First-principles data

1. beta-Si3N4 (P63/m), at 5 GPa: HSE06@PBE theoretical band gap 5.85 eV [lab value: Si3N4 (amorphous) at ambient pressure: band gap 5.0 eV (approximate value)]
2. ordered Mg₀.₅Zn₀.₅WO₄ (P2), +1% uniaxial strain along [001]: HSE06@PBE theoretical band gap 4.96 eV